According to PET-MAD-S 1.6 (machine-learned potential), ZnHfN2 (I-42d) (+1.6% biaxial strain in the (001) plane) has an energy relative to the unstrained cell of 3.153 meV/atom and a mean in-plane stress, positive in tension of 2.315 GPa.
At the DFT (PBEsol) level, germanium (P4₃2₁2, tetragonal) (under biaxial strain of -1.5% in the (001) plane) shows an energy relative to the unstrained cell of 4.682 meV/atom and a mean in-plane stress, positive in tension of -2.502 GPa.
At the MACE-MPA-0 (machine-learned potential) level, hexagonal close-packed titanium (under uniaxial strain of -2.4% in the [1-100] direction, other dimensions fixed) shows an energy relative to the unstrained cell of 6.071 meV/atom and a uniaxial stress, positive in tension of -4.699 GPa.
According to EAM (force field), Ti₃Pt (Pm-3n, cubic) (strained +1.5% in shear between [001] and [110]) has an energy relative to the unstrained cell of 0.159 meV/atom and a shear stress of 0.198 GPa.